Computed values

InGaZnO4 in the amorphous state, In atom (bonded to 6 O at 2.07 to 2.38 Å), melt-quench model no. 8, without defects by LAK on r²SCAN geometries (remark: such values missed their lab check, which had only other elements; a learned potential made the glass) → ¹¹⁵In quadrupolar coupling constant C_Q -247 MHz